Calculations on decohesion at a (110) layer of copper atoms substituting for nickel in NiAl (space group Pm-3m) (1 Cu per 4 primitive 2D cells (2.16 nm⁻²), neutral cell, cleavage plane between layers 2.02 Å apart, both faces expose Ni and Al) with r²SCAN (remark: not checked against measurements) yield a rigid ΔW_sep per Cu atom (doped minus pure crystal) of -0.40 eV, an ideal cleavage strength (rigid separation) of 27.3 GPa and a relative change in cohesive strength (peak traction) vs. the pure crystal of -2.5 %.